DFT results

Formula; Case; Theory; Smallest F-Re-O angle [degrees]; Largest F-Re-O angle [degrees]; O-Re-O angle [degrees]
gaseous ReO2F3⁺; doublet, cation of: trifluorodioxorhenium; ωB97X-D3(BJ); 80; 138; 111